Q: What does DFT-HSE06 give for tetragonal Ba3ZrNb5O12 (#129)?
A: The calculated band gap is 0.00 eV.

Q: What does DFT-HSE06 give for monoclinic Ag6SeS2 (#12)?
A: The calculated band gap is 0.72 eV.

Task: estimate the DFT-HSE06 result for cubic Cs2RbIrBr6 (#225).
Answer: calculated band gap 3.15 eV

Q: What does DFT-r2SCAN give for Ca6Zn2Ga (Immm)?
A: The calculated band gap is 0.00 eV.